Simulation summary

## gaseous [(ZnF2)2]⁺, doublet, rearranged, cation of: zinc difluoride dimer
ωB97X-D3(BJ) results
lowest Hirshfeld spin population among the fluorine atoms: 0.00
max. Hirshfeld spin on any one F atom: 0.51

## Mo on the Sc site at the Σ5 (210)[001] symmetric tilt grain boundary of L1_2 Al3Sc, 0.89 solute atoms/nm²
r2SCAN + Landauer transport results
remark: this method missed its lab check on pure metals' clean boundaries; may not be converged
impurity-induced excess boundary resistance (resistance × area): 0.13 fΩ m²
area-normalized resistance: 1.67 fΩ m²
R̄: 49.0 %
ballistic Landauer conductance per unit area: 0.2937 ×10¹⁵ S/m²